Relaxed structures from a DFT study of these cases:
- a Si vacancy with added 2 H near the interface of SiO2 on Si(001) (model 2)
- a Si vacancy near the interface of SiO2 on Si(001) (model 2)

They can include metastable forms and reference structures, such as a clean host or a free molecule. Learned potentials proposed many of the starting structures, and made any amorphous part.

A periodic cell (H8O84Si166, charge +1, net moment 1 μB), relaxed in r2SCAN:
258
Lattice="12.1738 0 0 0 12.1738 0 0.0833 -0.0539 29.9199" pbc="T T T"
H 12.119 8.141 0.07
Si 9.054 6.9 0.2
Si 7.024 10.709 0.549
Si 4.121 5.215 0.654
O 7.846 7.886 0.679
Si 0.92 0.381 0.844
O 8.595 5.524 0.926
H 3.513 1.195 1.129
Si 10.065 2.971 1.109
O 3.886 6.764 1.068
Si 11.148 7.713 1.091
Si 4.901 1.719 1.218
Si 0.03 4.059 1.215
O 2.028 11.387 1.158
Si 10.897 11.61 1.284
Si 7.308 8.802 1.944
O 2.972 9.058 1.904
Si 6.135 0.013 2.221
Si 8.726 4.551 2.238
Si 1.122 2.302 2.323
Si 4.734 3.72 2.366
Si 3.537 7.609 2.418
Si 9.905 1.113 2.507
Si 12.044 6.026 2.465
Si 10.972 9.608 2.474
Si 2.497 10.524 2.465
Si 6.727 4.223 3.548
Si 5.581 7.957 3.529
Si 9.015 9.143 3.645
Si 4.342 11.457 3.63
Si 7.911 0.619 3.657
Si 2.956 2.968 3.688
Si 1.783 6.63 3.711
Si 10.264 5.418 3.831
Si 0.614 10.183 3.843
Si 11.631 1.779 3.899
Si 6.115 6.077 4.911
Si 3.663 1.122 4.993
Si 7.284 2.429 5.019
Si 4.923 9.669 5.031
Si 8.472 10.948 5.041
Si 2.381 4.795 5.061
Si 9.618 7.3 5.059
Si 10.95 3.619 5.183
Si 1.208 8.383 5.174
Si 0.028 12.063 5.15
Si 4.271 5.434 6.328
Si 1.879 0.525 6.436
Si 5.463 1.774 6.387
Si 7.833 6.659 6.43
Si 11.482 7.84 6.446
Si 3.083 9.051 6.422
Si 6.686 10.312 6.433
Si 10.318 11.498 6.431
Si 9.083 2.998 6.451
Si 0.601 4.233 6.501
Si 4.858 3.614 7.741
Si 9.713 1.156 7.785
Si 1.232 2.36 7.789
Si 8.47 4.834 7.798
Si 12.129 6.046 7.836
Si 3.655 7.222 7.764
Si 7.249 8.479 7.799
Si 10.918 9.673 7.798
Si 2.462 10.872 7.794
Si 6.059 12.117 7.784
Si 7.894 0.545 9.134
Si 11.562 1.749 9.135
Si 3.045 2.994 9.142
Si 1.811 6.671 9.148
Si 9.088 9.071 9.145
Si 0.609 10.275 9.129
Si 6.643 4.222 9.162
Si 10.294 5.427 9.174
Si 5.424 7.874 9.165
Si 4.261 11.489 9.184
Si 3.653 1.154 10.513
Si 7.258 2.356 10.482
Si 10.93 3.575 10.488
Si 2.422 4.83 10.486
Si 6.041 6.068 10.526
Si 9.708 7.272 10.521
Si 1.209 8.482 10.54
Si 8.498 10.896 10.501
Si 12.17 12.082 10.496
Si 4.8 9.651 10.585
Si 9.082 2.944 11.822
Si 0.581 4.228 11.821
Si 1.838 0.483 11.858
Si 5.462 1.767 11.9
Si 4.212 5.449 11.892
Si 7.867 6.709 11.863
Si 11.532 7.907 11.877
Si 6.666 10.326 11.852
Si 10.348 11.468 11.863
Si 2.981 9.024 12.013
Si 1.226 2.361 13.093
Si 8.434 4.802 13.1
Si 9.69 1.105 13.184
Si 4.887 3.637 13.221
Si 12.1 6.053 13.176
Si 7.312 8.568 13.237
Si 10.971 9.704 13.326
Si 6.026 12.09 13.265
Si 3.546 7.142 13.397
Si 2.407 10.883 13.37
Si 11.572 1.783 14.406
Si 10.212 5.431 14.422
Si 3.069 2.856 14.456
Si 7.869 0.496 14.585
Si 6.709 4.271 14.59
Si 5.495 7.906 14.55
Si 9.123 9.183 14.696
Si 4.273 11.436 14.739
Si 1.596 6.507 14.757
Si 0.581 10.331 14.794
H 2.603 3.939 15.379
Si 11.046 3.65 15.685
Si 7.451 2.426 15.832
Si 9.454 7.152 15.847
Si 3.722 1.193 15.949
H 3.856 5.503 15.865
Si 6.458 6.242 15.901
Si 12.153 0.164 15.986
Si 1.108 8.395 16.117
Si 4.889 9.569 16.117
Si 8.524 11.004 16.166
Si 0.793 4.809 16.479
O 7.962 6.695 16.48
Si 9.421 2.67 17.133
Si 4.409 6.177 17.083
Si 10.136 0.342 17.24
Si 5.609 1.969 17.186
Si 11.421 7.308 17.236
Si 1.782 1.04 17.261
Si 3.243 8.281 17.313
O 12.13 5.857 17.452
Si 6.774 9.988 17.539
O 5.351 3.373 17.962
Si 1.529 3.264 18.147
O 5.976 0.895 18.338
H 2.082 0.093 18.36
O 9.097 3.462 18.553
Si 4.334 4.44 18.623
O 11.052 7.69 18.761
O 2.922 3.69 18.886
O 3.085 8.551 18.926
O 10.211 10.152 18.905
Si 6.063 11.616 19.029
O 0.372 3.353 19.302
Si 10.623 11.662 19.349
O 6.293 7.106 19.514
Si 7.137 8.514 19.471
Si 10.227 8.729 19.657
O 4.615 11.258 19.658
O 8.705 8.223 19.835
O 12.175 11.741 19.845
O 4.926 4.907 20.051
Si 8.958 3.227 20.157
O 7.146 11.684 20.237
O 8.03 1.937 20.416
Si 2.978 8.301 20.526
H 6.564 9.294 20.588
O 9.726 12.099 20.63
Si 5.411 6.325 20.655
O 2.46 -0.003 20.779
O 10.419 2.904 20.752
Si 12.021 3.043 20.807
O 1.459 7.882 20.897
Si 8.228 0.439 20.989
O 8.295 4.473 20.957
O 4.091 7.211 21.001
O 11.091 8.957 20.995
Si 3.736 11.205 21.009
Si 0.882 0.132 21.097
O 0.52 1.679 21.332
O 3.257 9.692 21.283
Si 0.087 8.114 21.737
O 0.189 4.184 21.881
O 6.338 5.942 21.931
O 11.59 6.675 21.966
Si 7.389 4.749 22.289
O 4.629 11.641 22.271
H 8.042 0.37 22.44
O 0.612 11.47 22.432
O 6.657 3.362 22.722
Si 12.01 5.409 22.858
O 0.371 8.932 23.103
O 8.283 5.198 23.567
Si 0.109 10.461 23.57
O 5 1.561 23.708
O 1.153 5.803 23.687
Si 4.648 -0.003 23.792
O 10.714 10.781 23.806
O 10.856 5.158 23.941
Si 6.141 2.624 24.072
O 3.196 11.947 24.465
Si 9.459 4.748 24.595
O 5.747 11.413 24.686
O 9.546 3.14 24.758
O 8.226 10.604 24.785
O 7.326 1.83 24.853
O 5.596 6.342 24.934
O 6.319 8.87 24.944
O 0.958 10.683 24.938
O 5.497 3.741 25.033
O 3.226 5.204 24.994
Si 9.735 11.084 25.052
Si 1.64 5.388 25.157
O 9.655 0.517 25.292
Si 6.749 10.367 25.368
Si 8.822 1.893 25.476
Si 4.736 5.079 25.472
Si 2.419 11.044 25.545
O 0.96 3.959 25.573
Si 6.045 7.582 25.863
O 3.283 9.72 25.9
O 9.243 5.456 26.045
O 1.267 6.589 26.188
O 10.324 10.161 26.239
O 2.929 2.498 26.477
Si 1.385 2.902 26.732
O 7.382 7.218 26.698
O 0.468 1.541 26.825
O 4.851 7.893 26.91
O 6.699 10.487 27.005
O 2.222 11.797 26.963
O 8.746 2.217 27.057
O 4.737 5.124 27.092
H 3.614 2.545 27.151
Si 8.289 5.998 27.241
Si 3.727 8.978 27.28
O 12.03 8.478 27.503
Si 1.098 7.4 27.581
Si 11.153 9.856 27.577
Si 0.919 0.229 27.698
O 7.315 4.783 27.724
O 2.435 8.257 27.928
O 12.043 11.185 27.861
O 5.455 2.879 28.072
O 1.169 3.677 28.121
Si 5.782 4.476 28.124
O 5.523 0.257 28.27
O 4.424 10.021 28.325
Si 5.84 10.828 28.362
O 9.284 0.121 28.512
O 9.14 6.556 28.513
Si 8.871 1.689 28.559
O 0.922 6.253 28.735
O 10.031 9.762 28.775
Si 5.871 1.642 29.044
O 1.244 0.749 29.205
O 7.46 1.781 29.34
Si 1.318 4.76 29.285
O 9.883 2.608 29.423
O 5.497 5.089 29.589
Si 9.397 11.058 29.59
O 2.882 4.695 29.763

A periodic cell (H8O84Si166, charge +1, net moment 1 μB), relaxed in r2SCAN:
258
Lattice="12.1738 0 0 0 12.1738 0 0.0833 -0.0539 29.9199" pbc="T T T"
H 12.109 8.153 0.05
Si 9.05 6.918 0.191
Si 7.028 10.721 0.541
Si 4.111 5.224 0.64
O 7.836 7.903 0.655
Si 0.917 0.394 0.831
O 8.587 5.543 0.912
O 3.866 6.773 1.043
H 3.508 1.204 1.11
Si 10.057 2.988 1.095
Si 11.145 7.729 1.08
O 2.028 11.402 1.136
Si 4.894 1.73 1.206
Si 0.022 4.074 1.207
Si 10.896 11.624 1.269
Si 7.305 8.812 1.934
O 2.97 9.074 1.874
Si 6.133 0.028 2.208
Si 8.719 4.567 2.224
Si 1.117 2.316 2.309
Si 4.726 3.733 2.352
Si 3.529 7.623 2.397
Si 2.497 10.538 2.444
Si 9.904 1.13 2.489
Si 12.038 6.044 2.454
Si 10.975 9.626 2.462
Si 6.721 4.239 3.531
Si 5.571 7.973 3.499
Si 7.91 0.635 3.639
Si 9.015 9.159 3.62
Si 4.337 11.469 3.61
Si 2.949 2.984 3.675
Si 1.782 6.652 3.691
Si 10.256 5.435 3.815
Si 0.619 10.198 3.822
Si 11.628 1.791 3.884
Si 6.108 6.095 4.889
Si 3.659 1.137 4.973
Si 7.281 2.444 4.999
Si 2.372 4.815 5.043
Si 9.618 7.322 5.045
Si 4.921 9.685 5.012
Si 8.472 10.964 5.02
Si 0.03 12.079 5.132
Si 10.944 3.634 5.162
Si 1.206 8.404 5.16
Si 4.269 5.451 6.303
Si 1.878 0.536 6.419
Si 5.459 1.788 6.367
Si 9.082 3.01 6.432
Si 7.83 6.673 6.402
Si 11.485 7.859 6.426
Si 3.085 9.066 6.4
Si 6.684 10.327 6.409
Si 10.315 11.512 6.409
Si 0.597 4.247 6.48
Si 4.853 3.631 7.716
Si 3.656 7.242 7.742
Si 9.708 1.168 7.765
Si 1.227 2.374 7.767
Si 8.465 4.849 7.773
Si 12.121 6.063 7.814
Si 7.252 8.496 7.774
Si 10.921 9.694 7.781
Si 2.467 10.89 7.778
Si 6.06 12.133 7.763
Si 7.887 0.558 9.118
Si 11.56 1.757 9.113
Si 3.043 3.007 9.117
Si 6.646 4.231 9.137
Si 10.294 5.438 9.149
Si 1.813 6.682 9.119
Si 5.431 7.886 9.139
Si 9.089 9.083 9.121
Si 0.61 10.295 9.114
Si 4.259 11.505 9.167
Si 3.649 1.176 10.498
Si 7.247 2.372 10.472
Si 10.918 3.58 10.46
Si 2.417 4.844 10.46
Si 6.051 6.082 10.496
Si 9.707 7.286 10.497
Si 1.211 8.496 10.515
Si 8.499 10.909 10.479
Si 12.171 12.104 10.491
Si 4.812 9.669 10.561
Si 9.084 2.945 11.801
Si 0.576 4.233 11.784
Si 7.877 6.713 11.845
Si 6.67 10.336 11.837
Si 10.342 11.476 11.845
Si 1.843 0.513 11.855
Si 5.446 1.784 11.896
Si 4.225 5.456 11.852
Si 11.535 7.917 11.853
Si 2.984 9.044 11.98
Si 1.215 2.401 13.101
Si 8.442 4.804 13.079
Si 12.096 6.052 13.14
Si 9.678 1.106 13.171
Si 4.854 3.666 13.228
Si 7.328 8.581 13.218
Si 3.574 7.157 13.345
Si 10.97 9.71 13.304
Si 2.408 10.899 13.347
Si 6.021 12.105 13.251
Si 11.561 1.773 14.388
Si 10.224 5.427 14.409
Si 3.019 2.961 14.478
Si 5.505 7.922 14.527
Si 7.86 0.499 14.576
Si 6.718 4.271 14.56
Si 1.631 6.493 14.676
Si 9.134 9.175 14.687
Si 4.263 11.458 14.715
Si 0.586 10.322 14.762
Si 11.045 3.631 15.677
Si 7.443 2.435 15.827
Si 9.476 7.144 15.84
Si 3.699 1.252 15.91
H 3.849 5.414 15.856
Si 6.489 6.246 15.855
Si 12.14 0.148 15.968
Si 1.124 8.371 16.066
Si 4.888 9.584 16.103
Si 8.522 11.001 16.146
Si 0.84 4.777 16.379
O 7.976 6.693 16.475
Si 4.418 6.203 16.997
Si 9.418 2.662 17.127
Si 10.126 0.332 17.227
Si 1.792 0.99 17.241
Si 5.596 1.949 17.156
Si 11.469 7.271 17.199
Si 3.235 8.29 17.284
O 12.219 5.83 17.398
Si 6.778 9.981 17.521
O 5.261 3.318 17.994
Si 1.423 3.204 18.058
O 5.957 0.876 18.31
H 2.099 0.078 18.365
O 9.09 3.457 18.55
Si 4.41 4.532 18.565
O 11.139 7.662 18.736
O 3.076 8.512 18.907
O 10.243 10.122 18.87
O 2.88 3.766 18.992
Si 6.053 11.599 19.011
O 0.398 3.352 19.321
Si 10.621 11.638 19.322
Si 7.177 8.497 19.43
O 6.295 7.105 19.504
Si 10.268 8.69 19.604
O 4.6 11.247 19.639
O 8.748 8.157 19.736
O 12.171 11.741 19.83
H 2.759 3.71 19.955
O 4.879 4.946 20.046
Si 8.939 3.219 20.148
O 7.121 11.683 20.23
O 8.027 1.922 20.411
Si 2.961 8.304 20.511
H 6.664 9.274 20.58
O 9.713 12.067 20.6
Si 5.416 6.362 20.663
O 2.459 0.027 20.766
O 10.404 2.906 20.75
Si 11.996 3.031 20.817
O 8.274 4.466 20.942
O 1.457 7.85 20.894
Si 8.222 0.418 20.976
O 4.096 7.242 21.01
O 11.09 8.931 20.966
Si 3.724 11.211 20.992
Si 0.875 0.121 21.086
O 3.207 9.708 21.25
O 0.513 1.673 21.326
Si 0.08 8.097 21.726
O 0.207 4.179 21.867
O 6.331 5.939 21.925
O 11.581 6.657 21.953
Si 7.385 4.744 22.288
O 4.62 11.631 22.254
H 8.05 0.348 22.428
O 0.616 11.452 22.414
O 6.644 3.362 22.71
Si 12.008 5.402 22.857
O 0.357 8.922 23.086
O 8.285 5.198 23.553
Si 0.105 10.452 23.562
O 4.994 1.557 23.676
O 1.153 5.802 23.674
Si 4.644 -0.009 23.778
O 10.714 10.786 23.79
O 10.853 5.136 23.927
Si 6.13 2.619 24.064
O 3.192 11.947 24.446
Si 9.453 4.742 24.592
O 9.53 3.133 24.74
O 5.75 11.412 24.662
O 7.316 1.825 24.837
O 8.224 10.599 24.764
O 5.603 6.338 24.921
O 6.314 8.87 24.926
O 0.962 10.674 24.919
O 5.481 3.738 25.012
O 3.228 5.218 24.97
Si 9.731 11.081 25.04
Si 1.643 5.395 25.151
O 9.646 0.516 25.275
Si 6.748 10.366 25.357
Si 8.811 1.888 25.469
Si 4.734 5.082 25.463
Si 2.42 11.044 25.535
O 0.965 3.964 25.554
Si 6.046 7.584 25.85
O 3.29 9.725 25.885
O 9.241 5.456 26.034
O 1.265 6.599 26.172
O 10.325 10.158 26.22
O 2.931 2.523 26.473
Si 1.381 2.912 26.726
O 7.387 7.224 26.677
O 0.47 1.547 26.802
O 4.85 7.892 26.892
O 2.22 11.805 26.945
O 8.735 2.221 27.043
O 6.698 10.491 26.988
O 4.733 5.126 27.079
H 3.607 2.543 27.159
Si 8.288 6.005 27.235
Si 3.731 8.983 27.269
O 12.03 8.486 27.485
Si 1.096 7.408 27.572
Si 11.149 9.862 27.567
Si 0.916 0.238 27.685
O 7.308 4.792 27.706
O 12.041 11.193 27.834
O 2.435 8.265 27.91
O 5.454 2.883 28.056
O 1.145 3.69 28.106
Si 5.777 4.48 28.116
O 5.525 0.264 28.251
O 4.429 10.025 28.308
Si 5.846 10.835 28.356
O 9.283 0.132 28.494
O 9.139 6.566 28.5
Si 8.867 1.698 28.551
O 0.921 6.26 28.718
O 10.027 9.775 28.758
Si 5.866 1.646 29.035
O 1.24 0.761 29.186
O 7.455 1.789 29.328
Si 1.311 4.766 29.278
O 9.876 2.625 29.405
O 5.491 5.1 29.575
Si 9.395 11.072 29.581
O 2.881 4.695 29.734

A periodic cell (H8O84Si166, charge +2), relaxed in r2SCAN:
258
Lattice="12.1738 0 0 0 12.1738 0 0.0833 -0.0539 29.9199" pbc="T T T"
H 12.12 8.163 0.051
Si 9.053 6.926 0.186
Si 7.028 10.73 0.532
Si 4.115 5.234 0.637
O 7.841 7.912 0.653
Si 0.918 0.401 0.824
O 8.592 5.554 0.916
O 3.873 6.783 1.045
H 3.509 1.211 1.118
Si 10.06 2.997 1.091
Si 11.149 7.738 1.073
O 2.03 11.411 1.137
Si 4.895 1.738 1.203
Si 0.024 4.083 1.2
Si 10.898 11.632 1.263
Si 7.306 8.822 1.925
O 2.97 9.082 1.878
Si 6.136 0.035 2.201
Si 8.723 4.577 2.224
Si 1.119 2.324 2.302
Si 4.729 3.742 2.348
Si 12.04 6.052 2.448
Si 3.531 7.631 2.396
Si 2.499 10.547 2.442
Si 9.907 1.138 2.484
Si 10.977 9.634 2.456
Si 6.722 4.247 3.528
Si 5.575 7.982 3.497
Si 7.913 0.643 3.632
Si 9.017 9.167 3.615
Si 4.342 11.478 3.605
Si 2.95 2.992 3.668
Si 1.782 6.659 3.688
Si 10.262 5.446 3.814
Si 0.618 10.206 3.819
Si 11.631 1.8 3.878
Si 6.109 6.104 4.884
Si 3.66 1.144 4.966
Si 7.282 2.451 4.993
Si 2.374 4.822 5.038
Si 9.621 7.335 5.043
Si 4.922 9.694 5.008
Si 8.474 10.973 5.014
Si 0.03 12.088 5.127
Si 10.947 3.641 5.157
Si 1.208 8.413 5.155
Si 4.272 5.458 6.298
Si 1.88 0.542 6.412
Si 5.461 1.793 6.358
Si 9.084 3.017 6.426
Si 7.833 6.681 6.397
Si 11.491 7.87 6.427
Si 3.087 9.072 6.394
Si 6.688 10.334 6.403
Si 10.316 11.517 6.404
Si 0.599 4.254 6.475
Si 4.855 3.636 7.709
Si 3.658 7.249 7.737
Si 9.706 1.175 7.761
Si 1.226 2.379 7.76
Si 8.467 4.856 7.766
Si 12.121 6.069 7.81
Si 7.257 8.506 7.768
Si 10.923 9.709 7.785
Si 2.466 10.897 7.772
Si 6.059 12.142 7.759
Si 7.888 0.553 9.114
Si 11.561 1.76 9.106
Si 3.043 3.011 9.106
Si 6.648 4.235 9.128
Si 10.293 5.444 9.143
Si 1.814 6.688 9.111
Si 5.436 7.893 9.13
Si 9.093 9.086 9.119
Si 0.621 10.303 9.12
Si 4.261 11.501 9.159
Si 10.913 3.582 10.449
Si 2.418 4.848 10.448
Si 3.647 1.18 10.489
Si 7.258 2.38 10.466
Si 6.058 6.09 10.485
Si 9.709 7.289 10.496
Si 1.211 8.496 10.515
Si 8.502 10.911 10.479
Si 12.164 12.117 10.498
Si 4.815 9.671 10.561
Si 9.091 2.944 11.803
Si 0.57 4.246 11.765
Si 4.226 5.467 11.829
Si 7.878 6.714 11.842
Si 6.676 10.327 11.836
Si 1.861 0.499 11.86
Si 5.454 1.751 11.876
Si 11.536 7.916 11.852
Si 10.342 11.472 11.852
Si 2.989 9.034 11.975
Si 1.18 2.417 13.096
Si 8.449 4.806 13.073
Si 12.092 6.049 13.141
Si 9.676 1.103 13.174
Si 4.9 3.688 13.195
Si 7.331 8.576 13.224
Si 3.578 7.15 13.349
Si 10.967 9.702 13.307
Si 6.028 12.096 13.257
Si 2.406 10.884 13.354
Si 3.112 2.785 14.317
Si 11.555 1.755 14.412
Si 10.223 5.423 14.412
Si 5.507 7.916 14.529
Si 7.865 0.49 14.586
Si 6.74 4.268 14.566
Si 1.635 6.46 14.67
Si 9.135 9.169 14.694
Si 4.271 11.426 14.707
Si 0.587 10.299 14.766
Si 11.02 3.623 15.685
Si 7.444 2.429 15.83
Si 9.478 7.136 15.849
Si 3.703 1.232 15.926
H 3.847 5.405 15.868
Si 6.488 6.243 15.863
Si 12.134 0.122 15.982
Si 1.133 8.342 16.065
Si 4.894 9.568 16.122
Si 8.518 10.989 16.157
Si 0.8 4.759 16.412
O 7.977 6.682 16.478
Si 4.421 6.186 17.013
Si 9.409 2.648 17.145
Si 10.12 0.316 17.241
Si 1.784 0.972 17.248
Si 5.607 1.947 17.163
Si 11.471 7.27 17.209
Si 3.237 8.274 17.297
O 12.217 5.826 17.427
Si 6.784 9.965 17.537
O 5.241 3.298 18.009
Si 1.416 3.179 18.087
H 2.139 0.05 18.35
O 5.97 0.856 18.293
O 9.085 3.45 18.558
Si 4.403 4.519 18.587
O 11.157 7.693 18.735
O 3.067 8.504 18.912
O 10.188 10.121 18.905
O 2.865 3.761 19.01
Si 6.058 11.589 19.02
O 0.385 3.319 19.336
Si 10.606 11.63 19.344
Si 7.179 8.472 19.443
O 6.269 7.1 19.508
Si 10.254 8.679 19.62
O 4.599 11.255 19.636
O 8.747 8.102 19.721
O 12.165 11.719 19.822
H 2.728 3.748 19.973
O 4.865 4.939 20.064
Si 8.924 3.225 20.162
O 7.13 11.68 20.231
O 8.011 1.926 20.417
Si 2.951 8.308 20.522
H 6.693 9.263 20.594
O 9.715 12.093 20.618
O 2.448 0.026 20.748
Si 5.4 6.36 20.681
O 10.389 2.918 20.768
Si 11.982 3.009 20.842
O 8.254 4.475 20.94
O 1.444 7.868 20.898
Si 8.215 0.426 20.991
O 4.078 7.236 21.019
O 11.067 8.916 20.985
Si 3.72 11.22 20.991
Si 0.866 0.095 21.087
O 3.214 9.713 21.248
O 0.477 1.639 21.34
Si 0.065 8.084 21.739
O 0.22 4.154 21.881
O 6.322 5.946 21.936
O 11.587 6.63 21.934
O 4.614 11.652 22.246
Si 7.379 4.751 22.298
H 8.035 0.354 22.441
O 0.627 11.402 22.4
O 6.642 3.368 22.718
Si 12.014 5.389 22.859
O 0.33 8.894 23.109
O 8.29 5.208 23.551
Si 0.099 10.434 23.57
O 4.986 1.566 23.682
O 1.157 5.804 23.669
Si 4.639 0 23.777
O 10.714 10.796 23.789
O 10.856 5.131 23.926
Si 6.126 2.623 24.073
O 3.186 11.945 24.439
Si 9.454 4.744 24.593
O 9.522 3.136 24.736
O 5.747 11.416 24.651
O 7.312 1.823 24.84
O 8.223 10.608 24.759
O 5.608 6.343 24.923
O 6.315 8.876 24.923
O 0.963 10.664 24.92
O 5.484 3.744 25.022
O 3.232 5.225 24.969
Si 9.729 11.088 25.04
Si 1.646 5.402 25.15
O 9.646 0.521 25.278
Si 6.747 10.372 25.35
Si 8.807 1.892 25.47
Si 4.736 5.09 25.467
Si 2.42 11.042 25.533
O 0.967 3.972 25.552
Si 6.051 7.591 25.849
O 3.295 9.727 25.884
O 9.245 5.46 26.034
O 1.266 6.607 26.167
O 10.323 10.161 26.218
O 2.933 2.525 26.462
Si 1.386 2.916 26.72
O 7.395 7.234 26.675
O 0.471 1.554 26.799
O 4.857 7.899 26.895
O 2.218 11.807 26.941
O 8.732 2.229 27.043
O 6.695 10.503 26.982
H 3.61 2.542 27.147
O 4.731 5.136 27.083
Si 8.291 6.013 27.231
Si 3.734 8.986 27.269
O 12.032 8.492 27.485
Si 1.098 7.415 27.567
Si 11.15 9.867 27.564
Si 0.916 0.243 27.679
O 7.31 4.802 27.705
O 12.038 11.201 27.833
O 2.438 8.268 27.909
O 5.457 2.893 28.056
O 1.157 3.692 28.104
Si 5.779 4.49 28.114
O 5.521 0.272 28.251
O 4.428 10.031 28.309
Si 5.842 10.843 28.348
O 9.285 0.14 28.493
Si 8.866 1.705 28.55
O 9.144 6.571 28.499
O 0.921 6.266 28.714
O 10.028 9.78 28.758
Si 5.867 1.654 29.03
O 1.242 0.766 29.182
O 7.455 1.792 29.331
Si 1.316 4.774 29.27
O 9.874 2.634 29.405
O 5.496 5.106 29.577
Si 9.397 11.078 29.575
O 2.881 4.706 29.739
